| formula | space group | theory | result |
|---|---|---|---|
| rhombohedral potassium lithium rhodium oxide KLi₆RhO₆ | R-3m | DFT-r2SCAN | nearest neighbours (Li–O) 1.91 Å; nearest neighbours (Rh–O) 1.99 Å; nearest neighbours (K–Li) 2.94 Å |
| orthorhombic PbCoSe₂O₆ | Pna2₁ | r²SCAN+U | nearest neighbours (Se–O) 1.66 Å; nearest neighbours (Co–O) 2.02 Å; nearest neighbours (Pb–O) 2.50 Å |
| tetragonal BaIr₂In₂ intermetallic | I4/mmm | DFT-r2SCAN | colour CIELAB (L*) 79; colour CIELAB (a*) 0.00; colour CIELAB (b*) 1; colour CIELAB (C*) 1 |
| orthorhombic bismuth scandium selenide BiSc₅Se₄ | Immm | DFT-r2SCAN | mean Bader charge (Bi) -1.58 e; mean Bader charge (Sc) 1.57 e; mean Bader charge (Se) -1.57 e |